When Ga₄P₃N [Pm3̄m, No. 221] is calculated with hybrid DFT (HSE06) (remark: doubtful: the cell and its end members may not have kept one structure), the energy of mixing from GaN and GaP in the Fm-3m structure is 303.3 meV/atom.

We ran vdW-DF-cx on Ga2PN [P4/mmm] (remark: doubtful: it includes the strain energy of another functional's geometry) and found that its energy of mixing from GaN and GaP in the Fm-3m structure is 397.3 meV/atom.